| Compound | Case | Theory | Remark | Bare-substrate work function [eV] |
|---|---|---|---|---|
| bare RuO2(110) | ordered monolayer of the thiol C8H18S (R-SH → RS* + H*, R = octyl, H* on a surface anion), 5.1 molecules per nm², 2 per cell | optB88-vdW on rev-vdW-DF2 geometries | not checked against measurements; r2SCAN+rVV10's magnetism here may be an artefact; noisy by about 0.05 eV | 5.75 |